Computed values

| crystal | system | method | remark | Ge segregation energy relative to the film center, negative when favorable [eV per Ge] |
|---|---|---|---|---|
| unsupported 6-cation-layer ZrO$_2$ (-111) slab cleaved from the monoclinic P21/c phase | with 2 H2O taken up on each face, doped with 1 Ge for Zr per 44 Å² cell, dopants in the second cation layer | r2SCAN+rVV10 | this method missed its lab check | -0.116 |